Simulation summary

A suspended (110)-oriented film, 0.45 nm in thickness, of cubic W (Im-3m) (2-atomic-layer-thick film) was studied in r2SCAN, where its separation of atomic planes 1 and 2 from the top after relaxation equals 2.065 Å.
a 6-atom Rh nanocluster on a bare rutile TiO2(110) support (most favorable adsorption geometry found, cluster unreacted with the surface) was studied in r2SCAN+rVV10 (remark: this method missed its lab check; the program warned about an electronic state; depends on the slab's thickness), where its energy to remove one atom from the cluster as an isolated adatom equals 1.36 eV.
Within HSE06 on r2SCAN geometries, an O atom (bonded to 1 Ga and 3 Zn; 3.00 Å from the defect) at an O vacancy (charge +2; the missing O was bonded to 2 Ga and 1 Zn; nearest metals Ga at 1.9 Å, Ga at 2.0 Å, Zn at 2.7 Å, Zn at 2.8 Å and Zn at 3.2 Å) in InGaZnO4 quenched into the amorphous state at 3 K ps⁻¹ (remark: such values missed their lab check; a learned potential made the glass; the sign means little, as η is near 1) is found to have a ¹⁷O quadrupole coupling constant (C_Q) of 2.35 MHz.
Within PBE0-D3(BJ), gaseous CH3C(CH2)NCCH2 is found to have a μD of 1.53 D, a HOMO energy level of -6.74 eV, a calculated ΔE_HOMO-LUMO of 5.79 eV, a zero-point vibrational energy of 277.2 kJ/mol and a standard molar entropy at 298 K of 334 J/(mol K).
Within ωB97M-V//ωB97X-D3(BJ), gaseous MoCpH(CO)⁻ (anion of: carbonyl(cyclopentadienyl)hydridomolybdenum) (remark: a ground state's spin is unsure) is found to have a GS spin multiplicity of 2.
Al migration by the vacancy mechanism in Ti5Si3 (P63/mcm) (on Ti's site, paired with a vacancy of Ti) was studied in r2SCAN (remark: not checked against measurements), where its Eb(solute–vacancy), with Eb > 0 for attraction equals 0.15 eV.
interstitial O in amorphous In-Ga-Zn-O with an In:Ga:Zn atomic ratio of 2:1:3 (site geometry at q = 0: peroxide, O(1)–In 2.09, 2.19 Å, O(2)–In 2.20 Å, O(2)–Zn 2.24 Å) was studied in HSE06 (relaxed in HSE06) (remark: a learned potential made the glass; not checked against measurements, and a related check on crystals missed; one site in one model), where its transition level ε(0/1-) measured down from the CBM equals 0.80 eV, its transition level ε(1-/2-) measured down from the CBM equals 1.12 eV, its transition level ε(0/2-) measured from the VBM equals 1.36 eV, its transition level ε(0/1-) measured from the VBM equals 1.53 eV and its transition level ε(1-/2-) measured from the VBM equals 1.20 eV.
the gas-phase ion-pair formation e⁻ + GeH3(OtBu) → GeH2(OtBu)⁺ + H⁻ + e⁻ was studied in B2GP-PLYP-D3(BJ)//ωB97X-D3(BJ) (remark: not checked against measurements), where its thermochemical onset at 0 K equals 9.80 eV.
the W adatom on Si-terminated W5Si3-type W5Si3(100) (ideal cut, lowest-energy termination) was studied in RPBE (remark: the same calculation in r2SCAN missed its lab check on pure metals' adatoms; a lower path may exist; may include the magnetism of the slab's underside; uses lower magnetic states in which it wasn't relaxed), where its migration barrier across [001] equals 2.00 eV and its sum of formation and migration energies for diffusion across [001], stoichiometric composition at 300 °C equals 2.61 eV.
Within r2SCAN+rVV10, atomic S adsorbed on TiN(111), with a full layer of NH in the places of the next N (surface coverage 1.08 /nm²) (remark: not checked against measurements; an idealized termination; a bond of the surface opens) is found to have a ΔE_ads (negative means binding) of -3.20 eV.
the Ga(C2H5)3···OH pre-reaction complex for gas-phase abstraction leading to Ga(CH3CH)(C2H5)2 + H2O (S = 1/2) was studied in r2SCAN-D4//ωB97X-D3(BJ) (remark: not checked against measurements), where its relative enthalpy at 298 K (vs. separated reactants) equals -209.8 kJ/mol.
The Na_Hf defect in baddeleyite-type HfO2 (overall spin moment 1 μB when the defect charge is -2, 0 μB when it is -3) was studied in r2SCAN (remark: one charge is never the lowest (negative U); the host also self-traps holes; from an extrapolated curve; such barriers missed their lab check, and real ones can be far lower), where its classical hole capture barrier at charge -3 from the configuration coordinate diagram equals 0.02 eV and its Marcus activation energy for hole capture by the defect in charge state -3 equals 0.06 eV.
the isolated neutral Cl–Ru diatomic system (lab energies for Ru on stationary Cl, classical scattering off the repulsive wall of the lowest electronic state found) was studied in scalar-relativistic r2SCAN (remark: not checked against measurements), where its elastic stopping cross section at 385 eV equals 551 eV Å², its elastic stopping cross section at 1155 eV equals 1050 eV Å², its elastic stopping cross section at 3851 eV equals 1830 eV Å² and its elastic stopping cross section at 11553 eV equals 2670 eV Å².
the gas-phase reaction MoO2F → MoO2 + F was studied in ωB97M(2)//PBE0-D3(BJ), where its reaction enthalpy at 298 K equals 571.7 kJ/mol.
Within r2SCAN, the Ge_Si-V_Si associate in β-Si3N4 (P6_3/m) (charge -2, on the N site with 3 Si at 1.73 Å, atom: N with 1 N at 1.49 Å, 1 Si at 1.76 Å and 1 Ge at 1.80 Å, part of the defect) is found to have a QTAIM atomic charge of N in the ground state of -1.27 e.
the gas-phase dissociation Rh(allyl)3⁻ (rearranged) → Rh(allyl)2 + allyl⁻ was studied in ωB97M-V//ωB97X-D3(BJ) (remark: not checked against measurements), where its 0 K dissociation energy equals 1.63 eV.
Hf0.5Zr0.5O2:Ga,Sc (antipolar Pbca, Ga = 6.25% of cations, Sc = 6.25% of cations, compensating V_O = 3.12% of O sites) (σ = 0, single SQS configuration, Hf14Zr14Ga2Sc2O62) was studied in r2SCAN+rVV10, where its mean atomic charge of Ga from Bader analysis equals 2.01 e, its mean atomic charge of Hf from Bader analysis equals 2.72 e, its mean atomic charge of Zr from Bader analysis equals 2.68 e, its mean atomic charge of Sc from Bader analysis equals 2.12 e and its mean atomic charge of O from Bader analysis equals -1.35 e.
AlN in the NaCl (B1) structure containing 4.17% zinc and 4.17% silicon on the metal sites (σ = 0, single SQS configuration, Al44Zn2Si2N48) was studied in r2SCAN+rVV10, where its average effective coordination number of N equals 5.9 and its mean interatomic distance from N to its bonded neighbors equals 2.016 Å.
Within rev-vdW-DF2//r2SCAN+rVV10, Hf(NMe2)4 adsorbed on fluorinated wurtzite ZnO(10-10), with 11.9 F per nm² (coverage 0.50 per nm², intact) (remark: not checked against measurements; the surface is metastable, as it has a lower form; a bond of the surface opens) is found to have a ΔE_ads (negative means binding) of -2.50 eV.
Within r2SCAN, vacancy-assisted diffusion of substitutional magnesium on lanthanum sites in A-La2O3 (path: the lowest for long-range travel within one plane, charge -4) (remark: the pair may not be bound; a rival form or path lies close; not checked against measurements) is found to have a migration barrier at a hydrostatic volumetric strain of -1.5% of 1.502 eV, an activation energy for migration under +2% biaxial strain in the (001) plane of 1.591 eV, a minimum hopping barrier among orientations at ε = -1% under uniaxial stress σ ∥ [100] of 1.404 eV and a minimum hopping barrier among orientations at ε = +1% under uniaxial stress σ ∥ [100] of 1.450 eV.
F on O's site next to a vacancy of Ge in rutile GeO2 (P42/mnm) (charge -2, spin 1/2, about Cs symmetry, nucleus: Ge with 6 O at 1.77 to 1.95 Å, 3.36 Å from the atom with the most spin, mean of 2 alike) was studied in HSE06 (remark: the isotropic part lacks core polarization), where its isotropic ⁷³Ge hyperfine constant equals 0.97 MHz and its anisotropic ⁷³Ge hyperfine coupling constant b (A∥ = a + 2b) equals -0.08 MHz.
Within ωB97M-V/SMD//B3LYP-D4, the aqueous cleavage of the Si-Ge bond of Si(GeH3)(OH)2-GeH3 (a cluster model of SiGe) by HF with H3O⁺ (3 further explicit waters, etchant at 1 mol/L, its parts already together, associative path) (remark: this method missed its lab check; in ωB97M-V/SMD it lies below a neighboring minimum, so is no barrier from that side) is found to have a free energy of the third transition state (2 hydrogen transfers) relative to the isolated reactants at 25 °C of 58.5 kJ/mol.
Within ωB97M-V/SMD//B3LYP-D4, the aqueous cleavage of the Ge-Ge bond of GeHF2-GeH3 (a cluster model of germanium) by HF2⁻ (3 further explicit waters, etchant at 1 mol/L, associative path) (remark: this method missed its lab check) is found to have an electronic energy of the reactant complex relative to the isolated reactants of -36.1 kJ/mol, a ΔEel (separated reactants → INT1 adduct) of -53.4 kJ/mol, an electronic energy of the second transition state relative to the separated reactants (Ge-F forms and 2 H transfers) of 0.1 kJ/mol, an electronic energy of the second intermediate (adduct) relative to the isolated reactants of -3.0 kJ/mol, an electronic energy of the third transition state relative to the separated reactants (Ge-Ge breaks) of 70.2 kJ/mol and an electronic energy of the third intermediate relative to the separated reactants (with the bond broken and a new group on the center) of 52.5 kJ/mol.
An O atom (bonded to 2 In and 2 Zn at 1.94 to 2.13 Å) in amorphous 1:1:2 indium-gallium-zinc oxide (non-defective cell, melt-quench realization 6) was studied in HSE06 on r2SCAN geometries (remark: such values missed their lab check; a learned potential made the glass), where its ¹⁷O quadrupole coupling constant (C_Q) equals 2.19 MHz.
the elementary step CH2OH* + * → CHOH* + H* on tetragonal MoSi2(112) with Si termination was studied in r2SCAN+rVV10//rev-vdW-DF2 (remark: the same calculation in rev-vdW-DF2 missed its lab check; the barrier may be too low, as DFT didn't follow the whole path), where its activation energy (Ea) relative to the adsorbed reactant state equals 1.45 eV.
Within r2SCAN+rVV10, a loss peak (mostly the O-H stretch of OH bonded to Ge) in the infrared difference spectrum (after less before, reacting groups only, field normal to the surface, 20 cm-1 line width) of the step O-H* + Hf(NEtMe)4 → O-Hf(NEtMe)3* + HNEtMe on 2×1-reconstructed (100) face of germanium with each row consisting of identically oriented OH–Ge–Ge–H dimers (1.3 nm² supercell) (remark: the product may have lower forms) is found to have a harmonic normal-mode frequency of 3760 cm-1.
Hf substituting for Ru at the (112) antiphase boundary in cubic RuAl (Pm-3m) (R = 1/2[11-1], after in-plane sliding away from the ideal structure) was studied in r2SCAN (remark: not checked against measurements), where its segregation energy at the site closest to the fault plane (negative = bound) equals -0.849 eV.
Within LDA on PBEsol geometries, a random distribution of interstitial nitrogen in hexagonal Co (P6_3/mmc) (defect-to-lattice-site ratio 3.1:100, initial spin moments aligned parallel) is found to have a magnetic moment magnitude averaged over atoms of 1.40 μB and a maximum absolute atomic magnetic moment of 1.63 μB.
wurtzite Al0.67Sc0.33N with 8.33% La on the cation sublattice (film orientation (0001), -3% biaxial strain, single quasi-random Al28Sc16La4N48 supercell, mono-domain) was studied in PBEsol (remark: not checked against measurements), where its second-order elastic constant C11 equals 253 GPa, its second-order elastic constant C12 equals 145 GPa, its second-order elastic constant C13 equals 118 GPa, its second-order elastic constant C33 equals 240 GPa and its second-order elastic constant C44 equals 57 GPa.
Within r2SCAN ΔSCF, a Ga atom (neighbours O at 1.81, 1.85 and 1.86 Å; H at 1.64 Å; nearest metal In at 3.07 Å; 1.63 Å from the defect) at an O vacancy holding one H (charge -1; as H on metal; the missing O was bonded to 3 In and 1 Ga; nearest metals Ga at 1.6 Å, In at 2.3 Å, In at 2.6 Å, In at 3.0 Å and In at 3.6 Å) in amorphous indium gallium oxide with an atomic In:Ga ratio of 3:1 (remark: not checked against measurements; a learned potential made the glass; it may ionize in a larger cell; metals trap two of the electrons, and in HSE06 such forms are almost never as stable as charge +1; without the cell's charged background, about 0.2 eV higher per unit of positive charge) is found to have a Ga 2p binding energy relative to the average for gallium in the defect-free film of 0.05 eV.
Within r2SCAN, interstitial O in amorphous In-Ga-Zn oxide (In:Ga:Zn = 2:1:1) (at a site where it rests at charge 0 as a peroxide ion, with O bonded to In at 2.25 Å, In at 2.38 Å, In at 2.43 Å, and O bonded to In at 2.27 Å, Ga at 2.34 Å, In at 2.47 Å, Fermi level at the conduction band minimum, against ½O2) (remark: a learned potential made the glass; not checked against measurements, and a related check on crystals missed; one site in one model) is found to have a defect formation energy, q = 0 of 0.39 eV.
NH3 adsorbed on bare MgO(100) (coverage 0.71 per nm², intact) was studied in HSE06-D3//r2SCAN+rVV10, where its ΔE_ads (negative means binding) equals -0.68 eV.